DFT results

Ca3Al3N5 (space group P-1, #2), compare: mixture
functional: PBEsol against the same mixture relaxed again
energy above the competing phase assemblage at the GGA-PBEsol level: -1 meV/atom